compound & system & method & remark & result \\
\hline
Mo(110)-(2×1) with 0.5 ML of O in threefold hollow sites & surface Mo atom (bonded to 2 O and 10 Mo, and to C of the adsorbate; 1.1 Å below the adsorbate-free surface's top heavy atom) beside reacted AlMe2(OiPr) (split into C4H10AlO (on Mo and O) and CH3 (on Mo)), areal coverage of 0.89 per square nanometer & r²SCAN ΔSCF on r²SCAN+rVV10 geometries & its lab check passed, but had no case like this; other products may be lower & core-level Mo 3d5/2 binding energy (from the Fermi level, calibrated to one measured line) 228.35 eV; core-level Mo 3d5/2 binding-energy shift (relative to the substrate's own line) 0.45 eV; initial-state part of the Mo 3d5/2 shift (relative to the substrate's own line) 0.54 eV; final-state (screening) part of the Mo 3d5/2 shift (relative to the substrate's own line) -0.09 eV \\
(2×1)-reconstructed Si(100) surface with each dimer atom capped by one F & Mo atom (bonded to 2 O and 2 Cl) of intact adsorbed MoO2Cl2, areal coverage of 0.85 per square nanometer & PBEsol ΔSCF on r²SCAN+rVV10 geometries & its lab check passed, but had no case like this; its calibration, in a metal, may not carry over; a bond of the surface opens; less sure, as electrons probably drifted into a level that the hole pulls down; less sure for a transition metal in a compound & core-level Mo 3d5/2 binding energy (from the vacuum level of the adsorbate-free surface, calibrated to one measured line) 236.82 eV \\